According to GW (G₀W₀@r2SCAN), HfPbRb2Se4 (P-1, triclinic) (P-1 ordering) has a calculated band gap of 2.58 eV.
At the HSE06+D3(BJ) level, GeI3F (Pnma, orthorhombic) (4.5 GPa) shows a calculated band gap of 2.66 eV.
At the evGW0@r2SCAN level, HfSi5N8 (I-4, tetragonal) (+3% (001) biaxial strain, out-of-plane dimension fixed) shows a calculated band gap of 4.75 eV.
According to SCAN+rVV10, RuLiCs2C6N6 (Fm-3m, cubic) has a calculated band gap of 0.00 eV.